With ωB97M-V//ωB97X-D3(BJ), we obtain for the gas-phase dissociative ionization e⁻ + Si(NH2)(NMe2)2 → Si(NMe2)2 + NH2⁺ + 2 e⁻ (remark: not checked against measurements) an E<sub>th</sub> (thermochemical, 0 K) of 13.50 eV.

With CCSD(T)//ωB97X-D3(BJ), we obtain for the gas-phase ion-pair formation e⁻ + Ti(OiPr) → Ti⁺ + OiPr⁻ + e⁻ (remark: not checked against measurements; a ground state's spin is unsure) an E<sub>th</sub> (thermochemical, 0 K) of 9.26 eV.

Calculations on the NH<sub>3</sub>⁺ + GeF<sub>4</sub> + 2e⁻ fragmentation channel of gas-phase GeF<sub>4</sub>(NH<sub>3</sub>) under electron impact with B2GP-PLYP-D3(BJ)//ωB97X-D3(BJ) (remark: not checked against measurements) yield an E<sub>th</sub> (thermochemical, 0 K) of 10.75 eV.

With r2SCAN-D4//ωB97X-D3(BJ), we obtain for the gas-phase dissociative electron attachment e⁻ + SbMe2(NCO) → SbMe(NCO)⁻ + CH3 (remark: not checked against measurements) an E<sub>th</sub> (thermochemical, 0 K) of 0.93 eV.